Calculated properties

At the PET-OMAD-S (machine-learned potential) level, C₃Ti₂V (space group Immm, orthorhombic) (remark: without LO-TO splitting) shows an ω_max(Γ) of 675 cm⁻¹.

According to GGA-PBEsol, LuNbO4 (space group P2/c) (remark: without LO-TO splitting) has an ω_max(Γ) of 796 cm⁻¹.

According to PET-OMat-S (machine-learned potential), Ni₃PtSn₄ (space group R3m, rhombohedral) (remark: without LO-TO splitting) has an ω_max(Γ) of 203 cm⁻¹.

According to GGA-PBEsol, Li₂N₂Sn (space group P3̄m1, trigonal) (remark: without LO-TO splitting) has an ω_max(Γ) of 573 cm⁻¹.